crystal	symmetry	system	functional	remark	result
elementary step N$_{2}$O* → NO* + N* on CH$_{3}$-covered Ru(0001) with 5.9 preadsorbed CH$_{3}$ per nm²	-	1.02 nm² of surface per periodic cell	rev-vdW-DF2	this method missed its lab check on clean surfaces' barriers	E$_{TS}$ − E$_{IS}$, with the adsorbed reactant as initial state 0.22 eV; transition-state energy relative to the separately adsorbed products 2.28 eV; TS energy vs. gas-phase reactant -0.91 eV; difference in gas-referenced transition-state energy between the covered and clean surfaces (covered − clean) 0.27 eV
H in place of one Co atom in the top plane of the ferromagnetic Co(0001) surface	-	H sits at the side of the vacancy, whose formation is included	rev-vdW-DF2	this method missed its lab check on pure metals; metastable, as the impurity lies lower away from the site	substitutional energy of H in place of Co (H from ½ H$_{2}$ gas, Co to FM bulk Co) 0.92 eV; impurity segregation energy, E(this site) − E(same site type 4.0 Å deep) -0.92 eV
N-doped CdTe (F-43m, 9.0×10²⁰ cm⁻³, 6.25% of Te sites substituted)	-	neutral dopants in a periodic supercell, lattice constants fixed at the undoped r2SCAN+rVV10 values, without SOC	HSE06 on r²SCAN geometries	not checked against measurements	hole Fermi energy E$_{v}$ − E$_{F}$ of the undoped host at equal hole density in the rigid-band approximation 0.206 eV; rigid-band DOS at E$_{F}$ of the host at the same p-type carrier concentration 6.9e+21 per eV per cm³
amorphous indium gallium zinc oxide with an atomic ratio of In:Ga:Zn = 3:2:1	-	In atom (bonded to 6 O; 3.77 Å from the defect) at an O vacancy holding one H (charge -1; as H on metal; the missing O was bonded to 1 In, 1 Ga and 2 Zn; nearest metals Ga at 1.8 Å, Zn at 1.8 Å, In at 2.4 Å, Zn at 2.4 Å and Ga at 2.6 Å)	HSE06 on r²SCAN geometries	such values missed their lab check, which had only other elements; a learned potential made the glass; it may ionize in a larger cell; metals trap two of the electrons, and in HSE06 such forms are almost never as stable as charge +1	C_Q(¹¹⁵In) 269 MHz
(-111) facet of HfF$_{4}$	-	reaction Hf* + 4 F* + 2 Sn(acac)2(g) → Hf vacancy + HfF2(acac)2(g) + 2 SnF(acac)(g) at a top Hf atom (originally bonded to 6 F), simulation cell with a 1.78 nm² cross-section parallel to the surface	rev-vdW-DF2//r²SCAN+rVV10	r2SCAN+rVV10 missed its lab check on which materials etch	overall reaction energy, normalized per atom removed 1.47 eV
Hf-site Si near the a-HfO$_{2}$/a-InGaZnO$_{4}$ interface	-	within non-crystalline HfO$_{2}$, 2.6 Å from interface no. 1	HISS	one site in one model; a metastable level in HSE06; includes a wider rearrangement of the stack; involves a charge at which the stack's own anions bond to each other; the same calculation in HSE06 missed its lab check	Fermi level above the amorphous InGaZnO$_{4}$ VBM at which charge states +2 and +1 have equal formation energy 3.16 eV
wurtzite aluminum nitride	P6$_{3}$mc	S–Ti complex (S$_{N}$–Ti$_{Al}$), charge 0, spin 1, about C3v symmetry, nucleus: Ti with 4 N at 2.04 to 2.42 Å and 1 S at 2.35 Å, part of the defect and with the most spin	HSE	not checked against measurements	quadrupole coupling constant eQV_zz/h for titanium-47 -0.67 MHz
the transition state of the gas-phase protolysis Si(CH3)3(N(CH3)2) + CH3SH → Si(CH3)2(N(CH3)2)(SCH3) + CH4	-	singlet path	ωB97X-D3(BJ)	-	r_Si–C (breaking bond) 2.22 angstrom; Si–C Mayer BO (bond being broken) 0.54; r_H–S (breaking bond) 1.79 angstrom; H–S Mayer BO (bond being broken) 0.37; bond-forming Si···S distance 2.72 angstrom; Mayer bond order of the forming Si-S bond 0.43
boron diffusion along the CSL heterointerface of W(110) and N-terminated TiN(111)	-	commensurate 14:13 interface supercell, rotated 0.8°, TiN strained 0.8%/-2.2%	GGA-PBEsol	the same calculation in r2SCAN missed its lab check; an idealized interface	segregation energy, E$_{seg}$, with respect to the most stable bulk site in W (negative for attraction) -1.93 eV
gas-phase reaction Al(CH3)3 + Si(OH)3(Si(OH)3) → Al(Si(OH)3)(CH3)2 + Si(OH)3(CH3)	-	second reactant: a molecular model of an oxygen vacancy, which is an Si-Si bond; surface modeled: silica	PW6B95-D3(BJ)//ωB97X-D3(BJ)	not checked against measurements; another of the model's groups binds in the highest saddle, which may lie too low	298 K enthalpy of the transition structure for elementary step 2 of 2 on the singlet PES relative to infinitely separated reactants -44.9 kJ mol⁻¹
MoSi$_{2}$ (molybdenum disilicide)	I4/mmm	molybdenum atoms randomly occupying silicon lattice sites, 18% of Si sites or 12.2 defects per 100 total sites, initial magnetic moments parallel	GGA-PBEsol	a cell changed shape, which a film might not allow; relaxed without spin	atomic RMSD from ideal lattice sites 0.18 angstrom; largest principal lattice strain in any cell vs. the perfect crystal at the same volume (±2 points) 3.3 %
anatase TiO2	I41/amd	Ni on Ti's site, net spin 1 μB at charge +1 and 0 μB at charge 0	HISS	the same atoms are lower as another defect; a lower electronic state was found; such values missed their lab check	vertical emission energy for radiative capture of an electron by the defect in charge state +1 1.59 eV
monoclinic HfO$_{2}$(001) fluorinated with 7.6 bridging F per nm², then with O replaced by 2 F at a density of 0.9 per nm²	-	recoil ejection of HfF from the surface, kick away from the surface along its normal, on HfF as a whole incl. bridging ligands, 5 Hf-O, 1 Hf-F and 1 F-Hf anchoring bonds, Hf 2.23 Å below the topmost atom, 1.06 nm² cell, 0 K	r²SCAN	-	mean d_Hf-O to the surface prior to the kick 2.14 angstrom; Hf–F bond length to the surface before the recoil 2.14 angstrom; F–Hf bond length to the surface before the recoil 2.09 angstrom; initial Hf-F bond length within the group 2.05 angstrom; initial net Bader charge of the group 1.92 e; initial Bader charge of the Hf recoil atom 2.65 e
α-quartz germanium dioxide	-	Al–Y complex (Al$_{Ge}$–Y$_{Ge}$), charge -1, spin 1/2, about C1 symmetry, nucleus: O with 1 Al at 1.72 Å and 1 Ge at 1.72 Å, 2.63 Å from the atom with the most spin	PBEsol on HSE06 geometries	-	¹⁷O hyperfine coupling (A$_{xx}$ + A$_{yy}$ + A$_{zz}$)/3 0.04 MHz; ¹⁷O dipolar hyperfine coupling T (A∥ = a$_{iso}$ + 2T) -11.8 MHz; ¹⁷O quadrupolar coupling constant C$_{Q}$ -5.80 MHz; net unpaired spin inside the atomic Voronoi polyhedron 0.073 electrons
the gas-phase reaction MoH2Cp2 + Si(OH)3(Si(OH)3) → MoH(Si(OH)3)Cp2 + SiH(OH)3	-	second reactant: a molecular model of an oxygen vacancy, which is an Si-Si bond; surface modeled: silica	ωB97X-D3(BJ)	-	activation entropy on the singlet pathway, T = 298 K, p = 1 bar, separated-reactant reference -209.9 J/(mol K); ΔZPE‡, singlet, vs. separated reactants 7.2 kJ mol⁻¹
hexagonal lanthanum oxide	P-3m1	Mn incorporated on the La sublattice (Mn$_{La}$), charge +1, spin 3/2, about Cs symmetry, nucleus: La with 7 O at 2.37 to 2.70 Å, 3.91 Å from the atom with the most spin, mean of 2 alike	r²SCAN on HSE06 geometries	hardly checked against measurements for such a metal; this charge is never the stable one; the isotropic part lacks core polarization	¹³⁹La Fermi contact hyperfine coupling 0.06 MHz; b(¹³⁹La) (A∥ = a$_{iso}$ + 2b) -0.23 MHz
a bilayer of WSSe (Se-W-S from the bottom) on WSSe (S-W-Se from the bottom) sliding from AbA BcB to AbA CaC stacking	-	at -2% biaxial strain, sites lettered from the bottom, anions in capitals	r²SCAN+rVV10	this method missed its lab check	shear DW width (FK model) 5.15 nm
interstitial Rh in amorphous Ga$_{2}$O$_{3}$	-	charge state 0, averaged over the lowest-energy site in each cell	HSE06 on r²SCAN geometries	not checked against measurements; a learned potential made the glass; charge or spin leaves the guest in some cells; an electronic state is unsure	incorporation energy relative to an isolated Rh atom -2.61 eV
Cd-doped AlP (F-43m, 6.25% of Al sites substituted, 1.5×10²¹ cm⁻³)	-	regularly spaced neutral dopants, constrained to the pristine r2SCAN cell, no SO coupling	LAK on r²SCAN geometries	the same calculation in HSE06 missed its lab check	theoretical bandgap shift upon doping, measured between the host-like band edges -0.141 eV
3C-SiC (F-43m) with Se on 6.25% of the C sites (3.0×10²¹ cm⁻³)	-	periodic array of neutral dopants, at the undoped r2SCAN lattice, no spin-orbit coupling	LAK on r²SCAN geometries	the same calculation in HSE06 missed its lab check	theoretical bandgap shift upon doping, measured between the host-like band edges -0.314 eV
F⁻-induced Si–O bond scission in the SiO$_{2}$ model cluster Si(OSiH$_{3}$)F$_{2}$-OSiH$_{3}$ in water	-	extra explicit waters: 4, etchant: 1 M, mechanism: associative, path: alternative to the lowest found	r²SCAN-D4/SMD//B3LYP-D4	this method missed its lab check	Gibbs free energy barrier at 25 °C (largest rise from the reactants or any preceding minimum) 41.5 kJ mol⁻¹
ZnInGaO$_{4}$ (indium gallium zinc oxide)	R3m	As incorporated on the Ga sublattice (As$_{Ga}$), ordered approximant, net defect charge +2 e	PBEsol (partly with r²SCAN force constants) + T-matrix	not checked against measurements; the defect's scattering is probably a little low; a charged defect's resonance can depend on the cell's size; the real, disordered material conducts heat much less well	lowest resonant phonon-scattering frequency, sharp or broad, from the scattering phase shifts 4.8 THz
SiO$_{2}$/4H-SiC stack with (0001) and (000-1) interfaces	-	O vacancy (charge 0; 0.7 Å into the amorphous SiO2 from the interface at the C face (000-1) of 4H-SiC; nearest its centre are Si at 1.2 Å, C at 1.2 Å and O at 2.1 Å) in a stack	PBEsol on HSE06 geometries	atoms' shifts narrowly missed their lab check; one small model of the interface	Si 2p ΔBE due to the defect (initial state, single atom, r = 1.2 Å from the defect centre) 0.09 eV; C 1s ΔBE due to the defect (initial state, single atom, r = 1.2 Å from the defect centre) -0.80 eV; O 1s ΔBE due to the defect (initial state, single atom, r = 2.1 Å from the defect centre) -0.03 eV; O 1s ΔBE due to the defect (initial state, single atom, r = 2.3 Å from the defect centre) -0.19 eV; Si 2p ΔBE due to the defect (initial state, single atom, r = 2.5 Å from the defect centre) 0.14 eV; O 1s ΔBE due to the defect (initial state, single atom, r = 2.6 Å from the defect centre) -0.10 eV
the reaction ScI* → Sc* + I* on Sc/Si-terminated ScSi(010) (axes c < a < b)	-	-	RPBE//rev-vdW-DF2	-	E$_{TS}$ − E$_{IS}$, with the adsorbed reactant as initial state 0.60 eV